Calculated properties

Task: estimate the r2SCAN+rVV10 result for the NaCl(110) (rock salt type)/Rh(111) interface.
Answer: interfacial separation 2.60 Å